Calculated properties

Within PBE, Li2 Nb1 O6 Ta1 in R3 (uniaxially strained by +0.8% along [0001]) (remark: doubtful) is found to have an electron effective mass of 1.41 m_0.